* Ru (space group Fm-3m), under [110] uniaxial tensile stress: DFT-r2SCAN transverse strain (along [001], at 1% tensile strain) -0.5 %, transverse strain (along [001], at 2.5% tensile strain) -1.2 %
* W (space group Im-3m), ordered alloy formed by replacing 1 out of every 16 W atoms with In, uncharged W<sub>15</sub>In ordered cell, symmetry Pm-3m, pulled along [100] under uniaxial stress: DFT-r2SCAN transverse strain (along [010], at 15% tensile strain) -4.8 %, transverse strain (along [010], at 17.5% tensile strain) -5.7 %, transverse strain (along [010], at 18.1% tensile strain) -5.9 %, transverse strain (along [010], at 18.8% tensile strain) -6.2 %, transverse strain (along [010], at 19.4% tensile strain) -6.5 %, transverse strain (along [010], at 20% tensile strain) -6.8 %
* Mo (space group Im-3m), ordered alloy formed by replacing 1 out of every 16 Mo atoms with Be, uncharged Mo<sub>15</sub>Be ordered cell, symmetry Pm-3m, pulled along [100] under uniaxial stress: DFT-r2SCAN transverse strain (along [010], at 13.8% tensile strain) -4.0 %, transverse strain (along [010], at 15% tensile strain) -4.6 %